{"compound": "reduced-density amorphous InGaZnO4 (ρ = 5.24 g cm⁻³)", "system": "In atom (neighbours O at 2.05, 2.06, 2.12, 2.16 and 2.20 Å; nearest metal Zn at 3.10 Å; 5.12 Å from the defect) at an O vacancy (charge +1; the missing O was bonded to 1 Ga and 2 Zn; nearest metals Ga at 1.5 Å, Zn at 1.8 Å, Zn at 2.1 Å, Zn at 3.4 Å and Ga at 3.6 Å)", "method": "r2SCAN", "remark": "a learned potential made the glass; this form is never the stable one in HSE06", "s-orbital spin population in the atom's PAW sphere [electrons]": 0.003, "p-projected spin density integrated over the atomic PAW sphere [electrons]": 0.002, "d component of the site-projected spin magnetisation (PAW sphere) [electrons]": 0.001}
{"compound": "CuCl(OH2) → CuCl + H2O (gas phase)", "method": "PBE0-D3(BJ)//ωB97X-D3(BJ)", "remark": "not checked against measurements", "0 K bond dissociation energy [eV]": 1.16}
{"compound": "amorphous Al2O3 surface bearing 7.2 OH groups per nm²", "system": "reaction benzaldehyde → benzaldehyde* (bound by its C and its O), supercell area 1.11 nm², p_gas = 10 Pa", "method": "transition-state theory on HSE06-D3(BJ)//r2SCAN+rVV10", "remark": "r2SCAN+rVV10 missed its lab check on sticking probabilities; one patch of a glass that a learned potential made; the slab has a lower form; with estimated vibrations", "decadic logarithm of the rate coefficient in s⁻¹ for reaction out of the adsorbed state at 250 °C": 1.5}
{"compound": "ligand-transfer intermediate in the gas-phase reaction Hf(CH3O)4 + AlH3 → HfH(CH3O)3 + AlH2(CH3O)", "system": "singlet, both breaking and forming bonds present", "method": "ωB97M-V//ωB97X-D3(BJ)", "remark": "not checked against measurements", "H_rel (298 K, separated reactants as zero) [kJ/mol]": -154.4}
{"compound": "gas-phase dissociative ionization e⁻ + Ni(OMe)2 → Ni(OMe)⁺ + OCH3 + 2 e⁻", "method": "B2GP-PLYP-D3(BJ)//ωB97X-D3(BJ)", "remark": "not checked against measurements", "thermochemical threshold at 0 K [eV]": 11.62}
{"compound": "reaction CHClBr2(g) → CHClBr(g) + Br(g)", "method": "B2GP-PLYP-D3(BJ)//ωB97X-D3(BJ)", "remark": "not checked against measurements", "0 K bond dissociation energy [eV]": 2.47}
{"compound": "diamond cubic elemental silicon", "space_group": "Fd-3m, no. 227", "system": "defect pair of the C interstitial and substitutional Ga, charge 0, spin 1/2, about C2v symmetry, nucleus: Si with 1 C at 1.82 Å and 3 Si at 2.33 to 2.46 Å, 1.82 Å from the atom with the most spin, mean of 2 alike", "method": "r2SCAN on HSE06 geometries", "net unpaired spin inside the atomic Voronoi polyhedron [electrons]": 0.006}
{"compound": "abstraction reaction IrH(CO)4 + OH → Ir(CO)4 + H2O in the gas phase", "method": "CCSD(T)//ωB97X-D3(BJ)", "remark": "the same calculation in ωB97M-V missed its lab check on transition metals' reaction enthalpies; strong spin-orbit coupling is left out", "ΔH_rxn at 298 K [kJ/mol]": -182.9}
{"compound": "iridium", "space_group": "Fm-3m, no. 225", "system": "isolated 0.68 nm thick (110) slab, 5-atomic-layer slab, ordered O adsorption on the top side at a coverage of 9.5 × 10¹⁴ atoms/cm²", "method": "PBEsol on rescaled r2SCAN geometries", "DOS at EF per conductor atom [states/(eV atom)]": 1.05}
{"compound": "silylated SiO2 (α-cristobalite, (101) face) with 2.4 –OSi(CH₃)₃ and 2.4 residual OH per nm²", "system": "In atom (bonded to 3 C, and to O of the surface) of intact adsorbed InMe3, surface coverage 0.61 nm⁻²", "method": "PBEsol ΔSCF on r2SCAN+rVV10 geometries", "remark": "not checked against measurements; one of several forms of this termination", "ΔBE(In 3d5/2) vs. In bonded to 3 C in InMe3(g) [eV]": -1.86}
{"compound": "rupture of the Si–N bond of Si(NHSiH3)3-NH2 (a molecular model of silicon nitride) by the OH⁻ anion together with the N(CH3)4⁺ cation in water", "system": "associative route in 1 M pre-associated etchant with 3 extra explicit solvent waters", "method": "r2SCAN-D4/SMD//B3LYP-D4", "remark": "this method missed its lab check; the change with temperature is unreliable; ωB97M-V's Si-N barriers are far below those from measured etch rates", "log₁₀(k_TST/s⁻¹) per bond (80 °C, [preassociated etchant] = 1 M)": 3.9}
{"compound": "gas-phase reaction SiMeCl3 + H2O → SiCl3(OH) + CH4", "method": "transition-state theory on PBE0-D3(BJ)", "remark": "not checked against measurements; the barrier from the reactants' complex may be much higher", "common logarithm of the pseudo-unimolecular rate constant in s⁻¹ at 200 °C with the co-reactant at 100 Pa": -17.3, "common logarithm of the pseudo-unimolecular rate constant in s⁻¹ at 300 °C with the co-reactant at 100 Pa": -13.9, "common logarithm of the pseudo-unimolecular rate constant in s⁻¹ at 400 °C with the co-reactant at 100 Pa": -11.4}
{"compound": "noncentrosymmetric orthorhombic Pca2₁ polymorph of HfO2", "system": "in-plane cell vectors of the polar phase's (001) plane scaled by -3% biaxial strain, own orientation of lowest energy", "method": "LDA", "remark": "not checked against measurements", "pseudocubic short-axis length [Å]": 4.828, "intermediate pseudo-cubic cell parameter [Å]": 5.027, "max(apc, bpc, cpc) [Å]": 5.237}
{"compound": "the gas-phase reaction ReI3 → ReI2 + I", "method": "a collision-limit estimate on PBE0-D3(BJ)", "remark": "not checked against measurements", "upper bound on log10(k∞/s⁻¹) at 200 °C": -7.7, "upper bound on log10(k∞/s⁻¹) at 300 °C": -3.7, "upper bound on log10(k∞/s⁻¹) at 400 °C": -0.9}
{"compound": "the gas-phase dissociative ionization e⁻ + LaHEt2 → LaHEt⁺ + C2H5 + 2 e⁻", "method": "B2GP-PLYP-D3(BJ)//ωB97X-D3(BJ)", "remark": "not checked against measurements", "thermochemical threshold at 0 K [eV]": 7.75}
{"compound": "near-interface O vacancy at Al2O3 on cation-terminated In0.5Ga0.5As(001)", "system": "0.1 Å into the In0.5Ga0.5As from interface 1, the upper cation-terminated (001) face of In0.5Ga0.5As against Al2O3, total charge 0, reaction: the O vacancy + H2 → 2 H on its cations", "method": "r2SCAN+rVV10 + transition-state theory with a kT/h prefactor", "remark": "one path at one site in one model; an end point may not be fully relaxed; the path dips below its end; not checked against measurements", "common logarithm of the zero-point-corrected back-reaction rate in s⁻¹ at 125 °C": 3.5, "common logarithm of the zero-point-corrected back-reaction rate in s⁻¹ at 400 °C": 7.6}